DFT results

[DFT-HSE06] Ba3MnFe2O8 (#164): sizes of the largest moments within atomic spheres (Fe) = 3.58 μB, sizes of the largest moments within atomic spheres (Mn) = 3.00 μB, sizes of the largest moments within atomic spheres (O) = 0.25 μB
[r2SCAN+rVV10] (CH6N3)(BF4) (#160): energy of formation = -1.35 eV/atom